Relaxed structures from a DFT study of interstitial O near the interface of SiO2 on Si(111)

They can include metastable forms and reference structures, such as a clean host or a free molecule. Learned potentials proposed many of the starting structures, and made any amorphous part.

A periodic cell (H6O86Si182, charge -1, net moment 1 μB), relaxed in r2SCAN:
274
Lattice="11.5491 0 0 0 13.3358 0 -0.2515 0.7446 30.4363" pbc="T T T"
Si 8.881 10.525 0.29
Si 6 10.51 0.378
Si 9.558 3.625 0.541
Si 11.441 0.257 0.676
Si 7.633 0.352 0.697
Si 1.958 3.473 0.726
Si 0.047 6.965 0.723
Si 1.902 10.244 0.726
Si 3.783 0.39 0.761
Si 5.658 3.62 0.831
Si 3.768 7.02 0.757
Si 7.623 6.796 0.892
Si 11.469 2.491 1.414
Si 7.653 2.561 1.446
Si 3.935 9.264 1.439
Si 1.862 12.498 1.402
Si 9.519 12.487 1.443
Si 1.914 5.751 1.463
Si 9.656 5.801 1.454
Si 7.59 9.031 1.542
Si 11.525 9.167 1.504
Si 5.708 12.564 1.456
Si 5.634 5.821 1.597
Si 3.813 2.497 1.737
Si 7.659 2.482 3.816
Si 11.483 2.478 3.799
Si 1.885 5.774 3.831
Si 9.608 5.788 3.823
Si 3.811 9.142 3.791
Si 11.512 9.123 3.834
Si 9.56 12.441 3.799
Si 1.865 12.481 3.784
Si 5.706 12.479 3.815
Si 5.697 5.81 3.926
Si 7.65 9.105 3.874
Si 3.801 2.476 4.03
Si 1.835 1.344 4.641
Si 9.569 1.339 4.589
Si 7.66 4.701 4.616
Si 11.507 4.68 4.634
Si 1.896 8.013 4.602
Si 9.591 8.011 4.633
Si 7.63 11.348 4.6
Si 3.78 11.36 4.603
Si 11.496 11.355 4.595
Si 5.752 1.345 4.658
Si 3.784 4.708 4.721
Si 5.705 8.041 4.665
Si 1.847 1.346 7.003
Si 5.741 1.35 7.005
Si 9.57 1.352 6.958
Si -0.044 4.689 6.987
Si 7.66 4.704 6.972
Si 1.885 8.011 6.961
Si 5.718 8.035 7.011
Si 9.583 8.015 6.994
Si -0.056 11.36 6.956
Si 3.787 11.366 6.97
Si 7.646 11.354 6.963
Si 3.793 4.701 7.05
Si 9.572 3.577 7.749
Si 1.859 10.236 7.743
Si 3.793 0.249 7.777
Si 7.657 0.231 7.771
Si 11.472 0.232 7.783
Si 1.862 3.572 7.788
Si 5.74 3.583 7.761
Si -0.036 6.913 7.773
Si 3.795 6.924 7.801
Si 7.645 6.921 7.786
Si 9.573 10.248 7.762
Si 5.715 10.263 7.771
Si 3.793 0.253 10.147
Si 1.867 3.581 10.137
Si 5.747 3.585 10.108
Si 9.572 3.586 10.1
Si -0.034 6.917 10.13
Si 3.798 6.917 10.141
Si 7.642 6.922 10.149
Si 1.851 10.233 10.1
Si 5.72 10.261 10.129
Si 9.574 10.254 10.131
Si -0.081 13.57 10.143
Si 7.648 13.569 10.122
Si -0.072 2.469 10.895
Si 3.815 2.502 10.894
Si 7.663 2.455 10.891
Si 1.882 5.8 10.934
Si 5.71 5.793 10.925
Si 9.583 5.813 10.889
Si -0.068 9.13 10.946
Si 3.783 9.146 10.887
Si 7.648 9.155 10.923
Si 1.854 12.448 10.886
Si 5.721 12.475 10.937
Si 9.542 12.466 10.964
Si -0.066 2.475 13.238
Si 3.83 2.533 13.242
Si 7.678 2.453 13.239
Si 9.597 5.819 13.235
Si 3.778 9.146 13.228
Si 1.845 12.435 13.232
Si 1.894 5.804 13.293
Si 5.702 5.786 13.285
Si -0.082 9.123 13.325
Si 7.652 9.161 13.286
Si 5.718 12.479 13.304
Si 9.516 12.477 13.339
Si 1.9 1.361 13.856
Si 7.678 4.686 13.946
Si 5.729 1.396 14.027
Si -0.042 4.693 14.035
Si 5.709 8.036 13.965
Si 3.778 11.35 14.035
Si 9.586 1.377 14.123
Si 1.881 8.027 14.068
Si 9.525 8.001 14.13
Si -0.107 11.362 14.072
Si 3.784 4.716 14.204
Si 7.6 11.348 14.198
Si 1.939 1.341 16.141
Si 7.701 4.654 16.26
Si 5.702 8.038 16.285
Si 5.724 1.411 16.369
Si -0.013 4.711 16.381
Si 1.894 8.037 16.425
Si 3.744 11.34 16.383
Si 11.38 11.358 16.429
Si 9.615 1.404 16.516
Si 9.486 7.938 16.523
Si 7.553 11.332 16.623
Si 3.78 4.728 16.656
Si 3.811 13.579 17.043
Si 1.769 10.276 17.114
Si 0.075 13.615 17.077
Si 1.814 3.449 17.167
Si 5.811 3.636 17.176
Si 9.622 3.675 17.246
Si 7.46 6.785 17.173
Si -0.031 6.927 17.18
Si 7.616 13.648 17.18
Si 3.861 7.049 17.333
Si 5.56 10.155 17.292
Si 9.494 10.153 17.302
H 3.773 13.609 18.523
O 1.499 2.998 18.743
O 6.934 6.462 18.731
O 1.636 10.328 18.748
O 0.545 13.779 18.661
O 7.427 0.557 18.804
O 6.164 3.865 18.784
O 9.731 3.908 18.887
O 4.143 7.445 18.938
O 5.237 9.86 18.908
O 9.553 9.917 18.948
Si 0.158 6.835 19.51
Si 1.194 1.629 19.559
Si 6.576 5.167 19.671
H 1.194 5.853 19.905
Si 4.529 8.739 19.877
O 10.236 6.293 20.036
O 7.967 11.666 20.026
O 0.585 8.299 20.124
Si 9.531 4.829 20.218
Si 1.598 9.576 20.17
Si 8.028 13.272 20.154
O 2.556 1.108 20.254
Si 8.887 10.376 20.348
O 9.543 13.774 20.356
O 7.939 4.896 20.497
O 3.125 9.199 20.537
O 0.133 1.893 20.742
O 5.315 5.378 20.676
O 7.975 9.239 21.038
O 5.515 8.523 21.165
O 1.098 10.655 21.253
O 10.026 10.753 21.402
O 7.197 13.758 21.414
Si 10.63 0.893 21.457
O 4.781 1.415 21.542
O 10.194 4.174 21.515
Si 3.181 1.478 21.689
Si -0.154 11.29 22.036
O -0.166 12.904 21.985
O 2.723 2.974 22.125
Si 6.71 9.201 22.054
Si 5.186 5.535 22.285
Si 6.045 0.903 22.397
O 9.989 1.799 22.645
O 1.363 6.827 22.61
O 6.359 10.697 22.57
O 6.622 6.15 22.674
O 3.921 6.454 22.744
O 2.641 13.78 22.821
Si 10.439 3.355 22.873
H 0.601 7.262 23
O 5.127 4.133 23.088
O 6.652 2.059 23.332
O 0.429 3.387 23.274
O 5.575 13.033 23.333
Si 1.999 3.379 23.526
O 7.08 8.459 23.465
Si 2.544 6.344 23.615
O -0.094 10.791 23.556
Si 6.049 11.6 23.878
Si 7.009 6.939 24.018
Si 6.023 3.296 24.14
O 9.693 4.068 24.096
O 2.446 4.806 24.067
Si 2.27 0.695 24.389
O 8.422 6.383 24.608
O 2.38 2.283 24.65
O 4.8 11.019 24.711
O 0.744 13.608 24.659
O 7.237 4.105 24.803
O 2.263 10.873 24.79
Si 0.692 10.552 24.938
O 7.317 11.789 24.875
H 9.864 13.051 24.857
O 2.386 7.138 25.023
Si 8.657 4.822 25.052
O 5.793 6.651 25.069
O 5.057 2.813 25.338
O 0.59 8.993 25.29
O 3.304 13.211 25.313
Si 3.51 11.611 25.485
Si 11.109 13.048 25.62
O 0.034 11.54 26.037
Si 1.465 7.907 26.108
Si 7.49 11.986 26.487
O 9.158 4.755 26.586
Si 5.725 6.249 26.65
Si 5.059 3.227 26.906
O 8.901 11.311 26.915
O 7.494 13.539 26.91
O 10.934 13.963 26.926
O 5.774 4.678 27
O 0.333 7.082 26.951
O 3.652 11.332 27.064
O 7.057 6.946 27.195
O 2.454 8.558 27.208
O 6.258 11.268 27.201
O 4.352 6.764 27.29
O 3.587 3.307 27.537
O 8.409 2.516 27.556
O 10.611 9.32 27.649
O 5.855 2.106 27.735
O 10.902 3.144 27.784
Si 9.402 3.743 27.836
Si 7.3 1.428 27.945
O 1.539 1.769 27.913
Si 4.916 10.814 27.942
Si -0.059 1.653 28.03
Si 3.761 8.063 28.033
O 4.899 9.197 27.965
Si 9.321 10.228 28.039
Si 10.907 7.769 28.066
O 9.475 7.024 28.175
O 8.062 9.21 28.171
Si 7.968 7.608 28.318
Si 2.669 2.636 28.678
O 9.17 4.383 29.311
O 4.778 11.343 29.445
O 7.459 1.036 29.487
O 11.053 1.07 29.468
O 0.042 7.69 29.519
O 3.4 7.69 29.545
O 9.637 10.93 29.461
O 3.505 1.588 29.596
O 1.982 3.825 29.561
O 7.252 7.267 29.706
H 1.611 10.955 29.669
H 5.278 4.37 29.781
O 7.201 11.625 29.946

A periodic cell (H6O86Si182), relaxed in r2SCAN:
274
Lattice="11.5491 0 0 0 13.3358 0 -0.2515 0.7446 30.4363" pbc="T T T"
Si 8.694 10.552 0.25
Si 9.559 3.548 0.533
Si 11.342 0.201 0.637
Si 7.539 0.383 0.615
Si 3.654 0.43 0.743
Si 1.883 3.388 0.69
Si 3.699 6.859 0.737
O 4.863 9.65 0.749
Si 5.649 3.681 0.783
Si 0.055 6.83 0.768
Si 1.518 10.169 0.799
Si 7.802 6.846 0.905
Si 11.429 2.401 1.412
Si 7.61 2.564 1.391
Si 1.749 12.455 1.401
Si 9.384 12.501 1.396
Si 5.591 12.667 1.358
Si 1.886 5.61 1.473
Si 9.692 5.653 1.481
Si 3.524 9.043 1.51
Si 5.713 5.905 1.553
Si 3.777 2.538 1.701
Si 8.73 8.854 1.733
Si 11.226 8.913 1.737
Si 5.681 12.409 3.736
Si 7.645 2.438 3.772
Si 11.47 2.437 3.794
Si 1.889 5.703 3.842
Si 3.8 9.108 3.843
Si 1.823 12.446 3.781
Si 9.533 12.416 3.763
Si 9.616 5.748 3.854
Si 5.713 5.783 3.884
Si 7.795 9.105 3.881
Si 3.793 2.436 3.995
Si -0.018 9.031 4.019
Si 1.825 1.312 4.632
Si 5.741 1.284 4.603
Si 9.555 1.306 4.572
Si 7.657 4.655 4.602
Si 5.778 8.025 4.576
Si 3.755 11.339 4.589
Si 7.622 11.335 4.587
Si 11.463 11.317 4.602
Si 11.508 4.631 4.653
Si 3.807 4.665 4.706
Si 1.93 7.928 4.663
Si 9.612 7.935 4.789
Si 9.561 1.323 6.945
Si 1.846 1.318 6.996
Si 5.736 1.307 6.967
Si -0.041 4.65 7.003
Si 3.807 4.672 7.037
Si 7.655 4.668 6.963
Si 1.903 7.967 7.006
Si 5.752 8.024 6.954
Si 3.784 11.343 6.96
Si 7.637 11.334 6.955
Si 11.476 11.338 6.961
Si 9.59 7.957 7.108
Si 5.742 3.539 7.747
Si 9.566 3.546 7.747
Si 1.853 10.213 7.733
Si 3.791 0.223 7.768
Si 7.65 0.208 7.763
Si 11.465 0.212 7.78
Si 1.875 3.543 7.785
Si -0.014 6.864 7.819
Si 3.837 6.898 7.786
Si 7.629 6.877 7.807
Si 5.713 10.238 7.756
Si 9.561 10.223 7.774
Si 1.873 3.559 10.134
Si 5.747 3.556 10.1
Si 9.568 3.565 10.1
Si 3.817 6.897 10.132
Si 1.847 10.215 10.094
Si 5.718 10.241 10.119
Si 9.567 10.241 10.139
Si 3.793 13.569 10.139
Si 7.644 13.552 10.118
Si 11.464 13.555 10.14
Si -0.024 6.889 10.162
Si 7.629 6.895 10.164
Si 7.661 2.435 10.893
Si -0.071 2.454 10.889
Si 3.817 2.479 10.892
Si 1.9 5.778 10.934
Si 5.709 5.761 10.935
Si 9.578 5.792 10.893
Si -0.07 9.114 10.947
Si 3.782 9.128 10.877
Si 7.642 9.135 10.924
Si 1.851 12.431 10.878
Si 5.72 12.455 10.929
Si 9.538 12.453 10.965
Si 7.674 2.442 13.243
Si -0.067 2.467 13.233
Si 3.828 2.52 13.24
Si 9.589 5.809 13.239
Si 3.774 9.135 13.219
Si 1.841 12.426 13.226
Si 1.899 5.792 13.291
Si 5.698 5.769 13.291
Si -0.086 9.116 13.327
Si 7.647 9.151 13.287
Si 5.716 12.469 13.298
Si 9.512 12.47 13.339
Si 1.898 1.35 13.851
Si 5.725 1.385 14.027
Si -0.045 4.687 14.024
Si 7.673 4.674 13.953
Si 5.703 8.024 13.957
Si 3.776 11.341 14.025
Si 9.586 1.37 14.122
Si 1.879 8.017 14.059
Si 9.521 7.995 14.134
Si -0.109 11.357 14.071
Si 3.781 4.704 14.204
Si 7.595 11.341 14.197
Si 1.938 1.343 16.137
Si 7.69 4.654 16.267
Si 5.696 8.04 16.276
Si 5.717 1.413 16.371
Si -0.022 4.714 16.369
Si 1.888 8.034 16.415
Si 3.742 11.339 16.371
Si 11.379 11.364 16.43
Si 9.618 1.405 16.515
Si 9.481 7.942 16.532
Si 3.774 4.731 16.647
Si 7.548 11.337 16.622
Si 3.805 13.576 17.041
Si 1.808 3.459 17.149
Si 1.768 10.274 17.099
Si 0.08 13.622 17.085
Si 5.796 3.64 17.181
Si 9.615 3.678 17.241
Si 7.451 6.79 17.171
Si -0.033 6.926 17.178
Si 7.615 13.657 17.173
Si 3.856 7.051 17.324
Si 5.555 10.156 17.285
Si 9.491 10.165 17.303
H 3.759 13.597 18.522
O 0.56 0.463 18.667
O 1.489 3.026 18.726
O 6.91 6.477 18.725
O 1.649 10.321 18.731
O 7.432 0.59 18.793
O 6.12 3.887 18.793
O 9.717 3.92 18.879
O 4.136 7.445 18.93
O 5.231 9.858 18.899
O 9.546 9.957 18.952
Si 0.144 6.84 19.512
Si 1.2 1.662 19.554
Si 6.548 5.188 19.672
H 1.17 5.857 19.933
Si 4.525 8.738 19.87
O 10.214 6.307 20.025
O 7.969 11.719 20.042
O 0.573 8.309 20.112
Si 9.506 4.845 20.205
Si 1.598 9.576 20.156
Si 8.028 13.325 20.153
O 2.572 1.178 20.257
Si 8.884 10.424 20.351
O 9.543 13.822 20.357
O 7.915 4.912 20.486
O 3.122 9.195 20.533
O 0.141 1.931 20.737
O 5.306 5.414 20.7
O 7.953 9.303 21.035
O 5.515 8.524 21.157
O 1.101 10.67 21.226
Si 10.645 0.923 21.449
O 10.029 10.779 21.41
O 7.185 13.827 21.4
O 10.152 4.186 21.507
O 4.776 1.512 21.571
Si 3.173 1.567 21.697
Si 6.69 9.235 22.046
Si -0.138 11.317 22.014
O -0.146 12.93 21.956
O 2.703 3.063 22.127
Si 5.193 5.578 22.308
Si 6.045 0.969 22.397
O 6.265 10.706 22.583
O 10.019 1.813 22.656
O 6.639 6.169 22.701
O 1.409 6.989 22.657
O 3.952 6.52 22.786
O 2.621 13.874 22.828
Si 10.415 3.384 22.866
O 5.117 4.181 23.12
H 0.652 7.427 23.052
O 6.673 2.112 23.341
O 0.4 3.503 23.265
O 5.563 13.085 23.313
O 7.117 8.499 23.444
Si 1.969 3.478 23.519
O -0.046 10.833 23.539
Si 2.569 6.442 23.65
Si 5.999 11.647 23.871
Si 7.043 6.99 24.017
O 9.625 4.051 24.088
O 2.421 4.9 24.072
Si 6.016 3.33 24.156
Si 2.233 0.794 24.39
O 8.444 6.41 24.616
O 2.322 2.382 24.653
O 0.716 13.675 24.662
O 4.773 11.13 24.781
O 7.289 11.812 24.847
H 9.832 13.082 24.758
O 7.193 4.155 24.879
Si 0.691 10.616 24.946
O 2.258 10.966 24.89
Si 8.641 4.845 25.061
O 5.846 6.773 25.102
O 2.443 7.213 25.079
O 5.036 2.795 25.324
O 0.606 9.053 25.298
O 3.28 13.337 25.324
Si 3.494 11.75 25.549
Si 11.048 13.094 25.564
O -0.03 11.593 26.014
Si 1.516 8.012 26.137
Si 7.467 12.079 26.439
O 9.176 4.771 26.586
Si 5.725 6.323 26.658
O 7.456 13.655 26.795
O 10.806 0.662 26.872
Si 4.97 3.254 26.873
O 8.889 11.426 26.875
O 5.549 4.756 26.954
O 0.413 7.194 27.023
O 2.491 8.729 27.215
O 3.645 11.562 27.151
O 7.123 6.777 27.29
O 4.461 7.04 27.307
O 6.254 11.413 27.25
O 3.489 3.248 27.486
O 5.824 2.204 27.747
O 8.385 2.565 27.65
O 10.64 9.429 27.711
O 10.89 3.148 27.8
Si 9.406 3.782 27.847
Si 7.249 1.475 27.903
O 1.464 1.689 27.879
O 8.058 9.214 27.878
Si -0.136 1.629 27.998
Si 9.277 10.285 27.952
Si 10.958 7.873 28.109
Si 3.769 8.25 28.091
Si 4.902 11.089 28.071
O 9.543 7.093 28.182
O 4.806 9.47 28.233
Si 8.024 7.647 28.265
Si 2.582 2.581 28.627
O 9.2 4.447 29.315
O 7.351 0.903 29.408
O 10.977 1.024 29.431
O 9.42 10.979 29.411
O 1.901 3.766 29.523
O 3.338 7.696 29.535
O 3.42 1.546 29.562
O 0.053 7.787 29.584
H 5.263 4.415 29.734
O 7.363 7.526 29.717
H 1.243 10.815 29.745
O 6.932 11.322 30.073
Si 5.34 11.592 30.34

A periodic cell (H6O86Si182), relaxed in r2SCAN:
274
Lattice="11.5491 0 0 0 13.3358 0 -0.2515 0.7446 30.4363" pbc="T T T"
Si 6.419 10.74 0.261
Si 9.543 3.71 0.522
Si 0.036 0.352 0.643
Si 7.754 0.385 0.641
Si 3.85 0.36 0.71
Si 1.981 3.415 0.748
Si 0.084 6.829 0.743
Si 5.655 3.487 0.817
Si 3.722 6.798 0.769
Si 7.436 6.857 0.844
O 10.19 9.49 0.798
Si 2.098 10.187 0.762
Si 9.682 12.576 1.316
Si 7.697 2.56 1.427
Si 11.472 2.553 1.417
Si 9.549 5.907 1.438
Si 1.955 12.471 1.391
Si 5.824 12.65 1.439
Si 1.888 5.62 1.521
Si 0.094 9.025 1.486
Si 5.603 5.656 1.583
Si 6.447 8.903 1.605
Si 3.972 8.918 1.694
Si 3.812 2.416 1.756
Si 9.565 12.396 3.702
Si 7.643 2.445 3.8
Si 11.457 2.455 3.795
Si 9.547 5.776 3.798
Si 7.423 9.118 3.786
Si 11.437 9.104 3.826
Si 1.865 12.456 3.773
Si 5.695 12.463 3.793
Si 1.846 5.719 3.874
Si 5.655 5.766 3.924
Si 3.778 2.439 4.043
Si 3.71 9.046 3.99
Si 9.44 8.023 4.517
Si 7.612 11.336 4.549
Si 1.809 1.317 4.642
Si 9.549 1.289 4.555
Si 7.623 4.665 4.611
Si 11.444 4.656 4.635
Si 3.767 11.33 4.605
Si 11.48 11.337 4.57
Si 5.731 1.319 4.657
Si 3.754 4.668 4.741
Si 1.765 7.949 4.661
Si 5.632 7.968 4.774
Si 9.541 1.316 6.935
Si 9.493 8.019 6.918
Si 7.621 11.335 6.928
Si 11.46 11.343 6.937
Si 1.814 1.321 7.003
Si 5.716 1.326 7.004
Si 7.625 4.677 6.969
Si 11.452 4.67 6.986
Si 1.805 7.98 7.002
Si 3.764 11.348 6.972
Si 3.757 4.669 7.066
Si 5.668 7.985 7.091
Si 9.531 3.542 7.741
Si 1.823 10.221 7.735
Si 9.536 10.232 7.739
Si 3.765 0.232 7.778
Si 7.629 0.204 7.761
Si 11.439 0.208 7.778
Si 1.817 3.551 7.785
Si 5.71 3.558 7.767
Si 3.726 6.888 7.824
Si 7.613 6.889 7.8
Si 11.414 6.9 7.757
Si 5.693 10.243 7.765
Si 1.831 3.565 10.134
Si 5.721 3.567 10.112
Si 9.539 3.565 10.097
Si 11.453 6.908 10.12
Si 1.819 10.222 10.094
Si 9.543 10.241 10.116
Si 5.697 10.252 10.126
Si 3.767 13.577 10.147
Si 7.623 13.551 10.116
Si 11.438 13.553 10.139
Si 3.75 6.897 10.157
Si 7.618 6.905 10.159
Si 7.635 2.436 10.893
Si 3.785 2.491 10.891
Si 11.445 2.452 10.893
Si 1.827 5.787 10.926
Si 5.678 5.779 10.921
Si 9.546 5.79 10.903
Si 3.755 9.136 10.877
Si 7.623 9.143 10.92
Si 11.448 9.12 10.939
Si 1.827 12.436 10.881
Si 5.697 12.464 10.937
Si 9.515 12.449 10.96
Si 7.657 2.443 13.243
Si -0.091 2.468 13.237
Si 3.808 2.527 13.24
Si 9.57 5.811 13.247
Si 3.755 9.141 13.218
Si 1.824 12.43 13.227
Si 1.857 5.799 13.286
Si 5.68 5.779 13.28
Si -0.106 9.12 13.321
Si 7.632 9.157 13.285
Si 5.7 12.475 13.305
Si 9.496 12.469 13.338
Si 1.878 1.355 13.85
Si 5.707 1.392 14.032
Si -0.07 4.684 14.039
Si 7.652 4.677 13.95
Si 5.688 8.032 13.954
Si 3.759 11.345 14.026
Si 9.566 1.369 14.127
Si 1.858 8.023 14.057
Si 9.504 8.001 14.135
Si 11.424 11.36 14.07
Si 3.757 4.716 14.189
Si 7.582 11.345 14.2
Si 1.928 1.347 16.134
Si 7.689 4.656 16.264
Si 5.692 8.044 16.273
Si 5.711 1.416 16.377
Si -0.029 4.713 16.382
Si 1.881 8.039 16.415
Si 3.735 11.342 16.372
Si 11.377 11.368 16.429
Si 9.606 1.405 16.523
Si 9.476 7.952 16.533
Si 3.769 4.738 16.638
Si 7.545 11.339 16.627
Si 3.797 13.58 17.037
Si 1.763 10.277 17.105
Si 0.073 13.626 17.085
Si 1.81 3.46 17.152
Si 5.794 3.646 17.176
Si 7.451 6.795 17.164
Si -0.041 6.931 17.177
Si 7.605 13.654 17.188
Si 9.611 3.677 17.252
Si 3.852 7.057 17.322
Si 5.553 10.16 17.282
Si 9.495 10.175 17.312
H 3.748 13.599 18.517
O 0.559 0.463 18.664
O 1.514 3.018 18.731
O 6.926 6.481 18.722
O 1.646 10.322 18.739
O 7.425 0.568 18.812
O 6.129 3.89 18.785
O 9.725 3.911 18.892
O 4.138 7.452 18.925
O 5.232 9.865 18.897
O 9.578 9.98 18.962
Si 0.151 6.841 19.508
Si 1.213 1.653 19.554
Si 6.561 5.19 19.664
H 1.185 5.856 19.905
Si 4.531 8.743 19.868
O 10.227 6.302 20.031
O 0.582 8.305 20.117
O 7.989 11.712 20.081
Si 9.518 4.84 20.217
Si 1.604 9.575 20.163
Si 8.05 13.319 20.167
O 2.578 1.142 20.251
O 9.569 13.821 20.338
Si 8.912 10.416 20.369
O 7.924 4.906 20.485
O 3.13 9.196 20.536
O 0.157 1.932 20.738
O 5.308 5.426 20.675
O 7.988 9.266 21.02
O 5.53 8.531 21.15
O 1.109 10.662 21.242
Si 10.656 0.925 21.445
O 10.044 10.76 21.448
O 7.249 13.85 21.433
O 4.815 1.458 21.527
O 10.171 4.197 21.528
Si 3.215 1.526 21.677
Si 6.724 9.216 22.033
Si -0.121 11.319 22.036
O -0.138 12.931 21.956
O 2.757 3.023 22.11
Si 5.199 5.587 22.283
Si 6.066 0.947 22.401
O 10.022 1.817 22.65
O 1.402 6.921 22.612
O 6.352 10.704 22.559
O 6.649 6.178 22.663
O 3.951 6.517 22.768
O 2.697 13.829 22.822
Si 10.462 3.376 22.874
H 0.614 7.313 22.995
O 5.138 4.18 23.077
O 0.458 3.424 23.247
O 5.606 13.048 23.306
O 6.62 2.081 23.393
O 7.122 8.487 23.445
Si 2.028 3.436 23.506
Si 2.565 6.412 23.624
O -0.006 10.871 23.571
Si 6.086 11.624 23.859
Si 7.055 6.97 23.997
Si 6.024 3.362 24.148
O 9.739 4.072 24.125
O 2.448 4.869 24.053
Si 2.322 0.759 24.384
O 2.423 2.348 24.637
O 8.467 6.409 24.59
O 0.796 13.665 24.642
O 7.266 4.147 24.786
O 4.858 11.081 24.752
O 7.383 11.804 24.832
O 2.329 10.92 24.888
H 9.906 13.128 24.852
Si 8.688 4.85 25.043
O 2.397 7.194 25.043
Si 0.748 10.632 24.967
O 5.842 6.693 25.057
O 0.61 9.079 25.332
O 3.351 13.283 25.328
O 5.061 2.978 25.384
Si 3.581 11.693 25.53
Si 11.157 13.129 25.605
Si 1.49 7.982 26.126
O 0.078 11.628 26.055
Si 7.566 12.001 26.437
O 9.147 4.78 26.594
Si 5.807 6.386 26.654
O 10.993 0.731 26.901
Si 5.155 3.384 26.945
O 9.002 11.4 26.904
O 7.463 13.556 26.866
O 0.345 7.178 26.971
O 5.903 4.823 27.059
O 7.098 7.212 27.136
O 3.783 11.454 27.12
O 2.486 8.624 27.233
O 6.392 11.189 27.168
O 4.424 6.88 27.293
O 8.54 2.471 27.601
O 3.703 3.457 27.624
O 5.961 2.234 27.725
O 1.634 1.883 27.805
O 10.973 3.244 27.795
Si 9.447 3.778 27.834
Si 7.348 1.448 27.909
O 10.741 9.457 27.862
Si 0.04 1.756 27.982
Si 5.041 10.876 27.96
Si 10.949 7.847 28.115
Si 3.771 8.117 28.081
O 4.877 9.286 28.149
Si 9.45 10.432 28.141
O 9.49 7.147 28.173
Si 8.005 7.781 28.32
O 8.196 9.38 28.3
Si 2.739 2.696 28.661
O 9.175 4.433 29.298
O 7.437 0.954 29.436
O 11.228 1.14 29.433
O 5.108 11.516 29.442
O 0.087 7.599 29.549
O 3.533 1.593 29.56
O 2 3.824 29.579
O 3.365 7.657 29.564
O 7.208 7.372 29.653
H 1.886 10.842 29.707
H 5.26 4.283 29.772
O 7.674 11.485 30.071
Si 9.299 11.435 30.298
